Computed values

Formula	Space group	Functional	Result
triclinic CoFeF6	P-1	r²SCAN+U	density 3.84 g/cm³; energy above competing phases 2 meV/atom
orthorhombic ThMn2B2	Fddd	r2SCAN meta-GGA	theoretical band gap 0.00 eV
tetragonal YFe2Ge2	I4/mmm	DFT (PBEsol)	density 7.38 g/cm³; states at Fermi level 0.57 per eV per atom
orthorhombic LuMn4GeP	Pmn21	r2SCAN meta-GGA	magnetic moment 0.00 μB per atom